Calculated properties

Mg2HgGa (space group Fm-3m)
functional: r2SCAN, for the best-conducting or the mean polarisation
energy of the first plasmon for the polarisation of highest conductivity or averaged over polarisations: 11.36 eV